First-principles data

Q: What does r2SCAN with HSE06 band edges give for a substitutional erbium impurity at the zinc site in Mg2ZnSe2S in Cmc21 (remark: further charges may be stable; 4f levels left out)?
A: The E(0/+) - E_VBM is 3.31 eV and the E_CBM - E(0/+) is 0.23 eV.

Task: estimate the r2SCAN result for a single zirconium impurity atom in MnCoGe in Pnma (remark: it replaces Mn).
Answer: dissolution enthalpy under solute-saturated conditions 0.74 eV and solute relaxation volume 9.6 Å³ per solute atom